{"compound": "CsK2Nb3O9", "space_group": "#156", "method": "LAK", "remark": "doubtful: it includes the strain energy of another functional's geometry", "E_f [eV atom⁻¹]": -2.8}